First-principles data

r2SCAN+rVV10 gives an AbC CaB-derived SnSSe/PtSe₂ bilayer with the upper SnSSe layer translated by 5/12 of the long diagonal, Se-Sn-S from the bottom (bottom-up stacking notation with anions in capitals, lattice-matched by strain, the AbC AbC registry lies at 1/3) (remark: not checked against measurements) a relative energy with respect to AbC AbC stacking of 9.68 meV per unit cell, a van der Waals gap (distance between facing atomic planes) of 3.156 Å and a potential step ΔV (upper minus lower vacuum) of -178.7 mV.